Within r2SCAN+rVV10, Ce2USe4 [I-42d] is found to have a μ_Ce of 1.21 μ_B and a μ_U of 2.77 μ_B.
Within r2SCAN, Co2Ni5Rh4 [C2/m] is found to have a μ_Co of 2.11 μ_B.